Simulation summary

Compound	Symmetry	System	Method	ΔE_sub [eV]
Nb5Ge2Sb	Fmmm	Cd substituting for Sb, 1 in 4	PET-OMat-S (machine-learned potential)	1.20